BiVO4 (P4/nbm) was studied in DFT-r2SCAN, where its heat of formation equals -2.06 eV per atom.

trigonal Sc4Ge2As9 (P-3m1, #164) was studied in r²SCAN+rVV10, where its heat of formation equals -0.78 eV per atom.

trigonal BaMg2Sb2 (P-3m1, #164) was studied in HSEsol, where its heat of formation equals -0.93 eV per atom.

triclinic SbS2F6 (P-1, #2) was studied in r²SCAN+rVV10, where its heat of formation equals -1.92 eV per atom.

Within r²SCAN+rVV10, orthorhombic NaCuTe (Pnma, #62) is found to have a heat of formation of -0.55 eV per atom.

Within DFT-r2SCAN, orthorhombic Au3AlO4 (Cmmm, #65) is found to have a heat of formation of -1.01 eV per atom.

Na5LiB6O12 (C2) was studied in DFT-r2SCAN, where its heat of formation equals -2.43 eV per atom.

rhombohedral TlGaO3 (R-3, #148) was studied in DFT-r2SCAN, where its heat of formation equals -1.38 eV per atom.